{"formula": "an As dangling bond (backed by one As, one Ga and one In) with O in place of the As near the interface of Al2O3 on As-terminated In0.5Ga0.5As(001)", "case": "0.9 Å into the In0.5Ga0.5As from interface 1, the upper As-terminated (001) face of In0.5Ga0.5As against Al2O3", "xc": "HSE06", "remark": "one site in one model; one charge is only metastable; the defect moves or rebonds away from this site; its depth differs with its charge; this method missed its lab check", "transition level above valence band of In0.5Ga0.5As (+2/+1) [eV]": -1.20}